Calculated properties

With DFT-r2SCAN, we obtain for La3NiPt2In3 [P-62m] an elastic constant (C11) of 118 GPa, an elastic constant (C12) of 56.4 GPa, an elastic constant (C13) of 79.2 GPa, an elastic constant (C33) of 116 GPa and an elastic constant (C44) of 45.0 GPa.
With DFT-r2SCAN, we obtain for Zr₆MoAg [No. 139] an absorption of a small sphere in water (400 to 700 nm) of 13 μm²/μm³ and an absorption of a small sphere in water (700 to 1350 nm) of 4.0 μm²/μm³.
With r2SCAN+rVV10, we obtain for orthorhombic C$_{8}$H$_{20}$BNaO$_{4}$ [P2$_{1}$2$_{1}$2] a mean Bader basin volume (Na) of 9.8 Å³, a mean Bader basin volume (H) of 7.4 Å³, a mean Bader basin volume (B) of 1.1 Å³, a mean Bader basin volume (C) of 8.7 Å³ and a mean Bader basin volume (O) of 14.6 Å³.
With DFT-r2SCAN, we obtain for tetragonal Al$_{3}$Co$_{2}$Mg [P4/mmm] a nearest neighbours (Co–Al) of 2.43 Å and a nearest neighbours (Mg–Mg) of 2.89 Å.
Calculations on orthorhombic Hg$_{2}$K$_{2}$F$_{7}$ [Cmmm] with DFT-r2SCAN yield a magnetisation of 0.064 T and a spin polarisation at Fermi level of -100 %.
Calculations on orthorhombic Fr$_{2}$GeAs$_{2}$ [Ibam] with r2SCAN+rVV10 yield a field gradient Vzz (As) of -22.2 ×10²¹ V/m², a field gradient's asymmetry (As) of 0.75, a quadrupole coupling size (As) of 167 MHz and a highest NQR line (As) of 91.2 MHz.
With DFT-r2SCAN, we obtain for Sr10Cu5WMo4O30 [C2/m] a distance to the next valence band of its spin of 0.00 eV.
Calculations on trigonal CoZnSr$_{2}$O$_{2}$S$_{2}$ [P3m1] with DFT-r2SCAN yield a bulk over shear modulus of 2.07, a longitudinal sound speed of 5.16 km/s, a transverse sound speed of 2.80 km/s, a mean sound speed of 3.12 km/s, a Debye temperature of 349 K and a minimum lattice thermal conductivity of 0.85 W/(m K).
With DFT-r2SCAN, we obtain for MoFe2GaN [P4/mmm] a formation energy of -0.17 eV/atom.
Calculations on tetragonal U$_{2}$SrRb$_{2}$O$_{7}$ [I4/mmm] with r2SCAN+U yield a nearest neighbours (U–O) of 1.99 Å, a nearest neighbours (Rb–O) of 2.84 Å and a nearest neighbours (Sr–O) of 2.87 Å.
Calculations on tetragonal Rh$_{5}$Mg$_{4}$Sc [P4/mmm] with DFT-r2SCAN yield a mean Bader basin volume (Sc) of 9.7 Å³, a mean Bader basin volume (Mg) of 5.2 Å³ and a mean Bader basin volume (Rh) of 24.1 Å³.
Calculations on cubic AlNiBa [P2$_{1}$3] with DFT-r2SCAN yield an absorption of a small sphere in water (400 to 700 nm) of 21 μm²/μm³ and an absorption of a small sphere in water (700 to 1350 nm) of 5.4 μm²/μm³.
With DFT-r2SCAN, we obtain for tetragonal DyS$_{2}$ [P4/nmm] a nearest neighbours (S–S) of 2.73 Å and a nearest neighbours (Dy–S) of 2.83 Å.
Calculations on monoclinic Ga$_{2}$MnO$_{4}$ [C2/m] with r2SCAN+U yield a volume of 10.8 Å³/atom.
Calculations on hexagonal Ni$_{6}$CaP$_{4}$ [P$\bar{6}$m2] with DFT-r2SCAN yield a states at the Fermi level of 0.48 per eV per atom.
Calculations on trigonal Dy$_{2}$GeI$_{2}$ [P$\bar{3}$m1] with r2SCAN+rVV10 yield an electron density of states mass of 1.1 m_e, an effective density of conduction states at 300 K of 2.9e+19 per cm³, a distance to the next conduction band of 2.56 eV, a hole mass of 0.90 m_e, a hole density of states mass of 1.8 m_e and an effective density of valence states at 300 K of 6.3e+19 per cm³.